Computed values

## La10S19 (P4_2/n)
r2SCAN shifted to the HSE06 gap results
calculated onset above band gap: 1.16 eV
onset of direct absorption at 10 per μm: 2.74 eV
direct absorption at 589 nm: 0.057 per μm
efficiency of an ideal solar cell 0.5 μm thick by direct absorption: 7.0 %

## CaLa2Te4 (I-42d)
r2SCAN shifted to the HSE06 gap with spin–orbit coupling results
calculated onset above band gap: 0.28 eV
onset of direct absorption at 10 per μm: 2.35 eV
direct absorption at 589 nm: 4.1 per μm
efficiency of an ideal solar cell 0.5 μm thick by direct absorption: 22.6 %

## LaAg2SbSe4 (Imma)
r2SCAN+rVV10 shifted to the HSE06 gap results
calculated onset above band gap: 0.86 eV
onset of direct absorption at 10 per μm: 1.87 eV
direct absorption at 589 nm: 27 per μm
efficiency of an ideal solar cell 0.5 μm thick by direct absorption: 9.4 %

## MnPtI6 (P-31m)
r2SCAN+U+rVV10 shifted to the HSE06 gap results
calculated onset above band gap: 0.22 eV
onset of direct absorption at 10 per μm: 1.87 eV
direct absorption at 589 nm: 16 per μm
efficiency of an ideal solar cell 0.5 μm thick by direct absorption: 23.7 %

## Ac4NiAl3O12 (I4/mmm)
r2SCAN+U shifted to the HSE06 gap results
calculated onset above band gap: 0.04 eV
onset of direct absorption at 10 per μm: 2.59 eV
direct absorption at 589 nm: 4.7 per μm
efficiency of an ideal solar cell 0.5 μm thick by direct absorption: 19.2 %

## indium sesquiselenide (I4_1/amd)
r2SCAN+rVV10 shifted to the HSE06 gap results
calculated onset above band gap: 0.53 eV
onset of direct absorption at 10 per μm: 2.44 eV
direct absorption at 589 nm: 6.2 per μm
efficiency of an ideal solar cell 0.5 μm thick by direct absorption: 20.9 %

## defect chalcopyrite mercury gallium telluride
r2SCAN+rVV10 shifted to the HSE06 gap results
calculated onset above band gap: 0.06 eV
onset of direct absorption at 10 per μm: 2.40 eV
direct absorption at 589 nm: 4.1 per μm
efficiency of an ideal solar cell 0.5 μm thick by direct absorption: 28.5 %

## HgInZrI6 (P312)
r2SCAN+rVV10 shifted to the HSE06 gap results
calculated onset above band gap: 0.09 eV
onset of direct absorption at 10 per μm: 1.12 eV
direct absorption at 589 nm: 5.3 per μm
efficiency of an ideal solar cell 0.5 μm thick by direct absorption: 9.4 %

## Na3LaNd2Te6 (C2/m)
r2SCAN+rVV10 shifted to the HSE06 gap results
remark: 4f levels left out
calculated onset above band gap: 0.86 eV
onset of direct absorption at 10 per μm: 2.75 eV
direct absorption at 589 nm: 0.00 per μm
efficiency of an ideal solar cell 0.5 μm thick by direct absorption: 6.0 %

## Mg3Si9B36C (R3m)
r2SCAN shifted to the HSE06 gap results
calculated onset above band gap: 0.53 eV
onset of direct absorption at 10 per μm: 3.27 eV
direct absorption at 589 nm: 0.85 per μm
efficiency of an ideal solar cell 0.5 μm thick by direct absorption: 15.6 %

## BaCaMgP2 (Cmc2_1)
r2SCAN+rVV10 shifted to the HSE06 gap results
calculated onset above band gap: 0.64 eV
onset of direct absorption at 10 per μm: 2.55 eV
direct absorption at 589 nm: 1.3 per μm
efficiency of an ideal solar cell 0.5 μm thick by direct absorption: 17.7 %

## C11H7Br2N5O6 (P-1)
r2SCAN+rVV10 shifted to the HSE06 gap results
calculated onset above band gap: 0.11 eV
onset of direct absorption at 10 per μm: 3.68 eV
direct absorption at 589 nm: 0.00 per μm
efficiency of an ideal solar cell 0.5 μm thick by direct absorption: 9.5 %

## RbAuPSeS2 (C2/m)
r2SCAN+rVV10 shifted to the HSE06 gap results
calculated onset above band gap: 0.27 eV
onset of direct absorption at 10 per μm: 3.43 eV
direct absorption at 589 nm: 0.00 per μm
efficiency of an ideal solar cell 0.5 μm thick by direct absorption: 9.7 %

## Cs2MnNp2Se6 (C2/m)
r2SCAN+rVV10 shifted to the HSE06 gap results
calculated onset above band gap: 0.03 eV
onset of direct absorption at 10 per μm: 2.00 eV
direct absorption at 589 nm: 2.9 per μm
efficiency of an ideal solar cell 0.5 μm thick by direct absorption: 24.6 %

## C12H14N2O2 (P-1)
r2SCAN+rVV10 shifted to the HSE06 gap results
calculated onset above band gap: 0.05 eV
onset of direct absorption at 10 per μm: 3.08 eV
direct absorption at 589 nm: 0.00 per μm
efficiency of an ideal solar cell 0.5 μm thick by direct absorption: 5.1 %

## TlRhF5 (C2/c)
r2SCAN shifted to the HSE06 gap results
calculated onset above band gap: 0.02 eV
onset of direct absorption at 10 per μm: 1.85 eV
direct absorption at 589 nm: 7.5 per μm
efficiency of an ideal solar cell 0.5 μm thick by direct absorption: 27.6 %